DFT results

Calculations on La<sub>2</sub>AuGaSe<sub>5</sub> [Cmc2<sub>1</sub>] with r2SCAN+rVV10 yield a conduction-band effective mass of 0.24 m0.

Calculations on Cs<sub>2</sub>Mg(SCN)<sub>4</sub>·2H<sub>2</sub>O [C2/c] with r2SCAN+rVV10 yield a conduction-band effective mass of 1.80 m0.

Calculations on FeSeS [Pmn2<sub>1</sub>] with r²SCAN yield a conduction-band effective mass of 1.60 m0.

Calculations on Ba<sub>2</sub>N<sub>2</sub>S [C2/c] with r2SCAN+rVV10 yield a conduction-band effective mass of 0.92 m0.

With r2SCAN+rVV10, we obtain for FrIBr<sub>6</sub> [C2/m] a conduction-band effective mass of 0.39 m0.

With r2SCAN+U, we obtain for Li<sub>2</sub>MnCrO<sub>4</sub> [C2/c] a conduction-band effective mass of 3.50 m0.

With r2SCAN+rVV10, we obtain for Sn2SeS3 [Pmn21] a conduction-band effective mass of 0.42 m0.

With r2SCAN+U+rVV10, we obtain for Rb2CoI4 [P21/m] a conduction-band effective mass of 29.00 m0.

With r²SCAN, we obtain for K<sub>3</sub>Bi<sub>2</sub>PaO<sub>9</sub> [P-3m1] a conduction-band effective mass of 0.26 m0.

Calculations on Hg2Mo5O16 [P2/c] with r²SCAN yield a conduction-band effective mass of 3.60 m0.

With r²SCAN, we obtain for ScHS [P-6m2] a conduction-band effective mass of 0.88 m0.

With r2SCAN+rVV10, we obtain for PtSe<sub>2</sub> [R-3m] a conduction-band effective mass of 0.40 m0.